How well do first-principles methods describe antiperovskite Ti3InC (Pm-3m)?

Lattice constant a: measured: 4.207 Å (perovskite, carbon content approximate); 4.199 Å (perovskite) | calculated: PBEsol 4.2 Å